First-principles data

Cs2TiBrI5 (I4mm, No. 107) / vdW-DF (remark: doubtful) / mean electron effective mass 1.58 m_e
InSc3O6 (R3, No. 146) / DFT (LDA) / mean electron effective mass 0.60 m_e